First-principles data

At the r²SCAN+U level, Ca₃FeRhO₆(112̄0) surface in R3̄c shows an ionization potential (IP) of 3.19 eV.
At the r²SCAN+rVV10 level, GeV₂S₅ in P2₁/m (remark: the magnetic order is undecided) shows a net magnetization of 0.00 Bohr magnetons per atom.
At the r²SCAN+U level, LiCu2O2 in Pnma shows a density ρ of 5.50 g/cc and a signed distance to the hull of all other phases (positive above) of -20 meV per atom.
At the r²SCAN+rVV10 level, MnPt₂AsF₃ in P1̄ shows a formation energy from the elements of -1.70 eV atom⁻¹.
At the DFT (r2SCAN) level, SrRu2SiBi2 in P21/m (remark: the magnetic order is undecided) shows a net magnetization of 0.00 Bohr magnetons per atom.
At the AFQMC on cohesion (against r²SCAN) level, BeB₂C₂ in Pmc2₁ shows an auxiliary-field quantum Monte Carlo correction to the cohesive energy of -0.17 eV atom⁻¹.
At the DFT (r2SCAN) level, Li2Cu2O3 in C2 shows a calculated band-gap energy of 1.20 eV.
According to DFT (r2SCAN), Ba₂Mg₃O₅ in Cmcm has a density ρ of 4.97 g/cc, a signed distance to the hull of all other phases (positive above) of 52 meV per atom and a cohesive energy of the solid of 5.18 eV atom⁻¹.
At the r²SCAN+rVV10 level, PtSnO in P1̄ shows a cell volume per atom of 15.1 A^3/atom.
At the r²SCAN+U level, tungsten dioxide (WO₂) in Pbcn shows a largest atomic magnetic moment of 0.89 Bohr magnetons, a magnetisation μ0M of 0.00 T and a lowest energy among non-FM spin configurations, referenced to FM of -25.7 meV per magnetic atom.
According to r²SCAN+rVV10, Ru3Se5F2 in Pca21 has a cell volume per atom of 16.9 A^3/atom.
At the DFT (r2SCAN) level, KTmAgO2 in P21/m shows a cell volume per atom of 16.1 A^3/atom.
At the DFT (r2SCAN) level, BaCaPb2Sn2 in R-3m shows a formation energy from the elements of -0.55 eV atom⁻¹.
According to DFT (r2SCAN), ordered Sc₀.₆In₀.₄N in R3̄m has a calculated band-gap energy of 0.81 eV.
According to DFT (r2SCAN), Cu3ZnO4 in P-4m2 has a calculated band-gap energy of 0.41 eV.
According to r²SCAN+U+rVV10, CoHfSnO₆ in P6₃22 has a formation energy from the elements of -2.08 eV atom⁻¹.
According to r²SCAN+U, BaNiTiO₄ in I4/mmm has a largest atomic magnetic moment of 1.64 Bohr magnetons, a magnetisation μ0M of 0.00 T and a lowest energy among non-FM spin configurations, referenced to FM of -99 meV per magnetic atom.
At the DFT (r2SCAN) level, KMn2Cu2AsSe2 in P4mm shows a bulk modulus B of 34 GPa.
According to DFT (r2SCAN), ZrMnAu₂ in C2/m has a cell volume per atom of 17.8 A^3/atom.
According to r²SCAN+U, CaNiScO4 in P21/c has a largest atomic magnetic moment of 1.05 Bohr magnetons, a magnetisation μ0M of 0.00 T and a lowest energy among non-FM spin configurations, referenced to FM of -7 meV per magnetic atom.
According to r²SCAN+rVV10, Fr₃RaPt₂PbSb₃(001) surface in Pm (remark: may be polar) has a surface energy of 0.32 J m-2.
According to r²SCAN+U, Mg₇Mn₅V₄O₁₆ in P4̄m2 has a calculated min. direct gap of 2.53 eV.
According to DFT (r2SCAN), cobalt oxyfluoride (CoOF) in Pmn2₁ has a calculated band-gap energy of 0.75 eV.
At the DFT (r2SCAN) level, β-diniobium carbide(21̄1̄2) surface shows a WF of 2.98 eV.